Computed values

## Li$_{4}$AgH$_{3}$ [R-3m, no. 166]
optB86b-vdW results
magnetic moment per atom: 0.00 μB per atom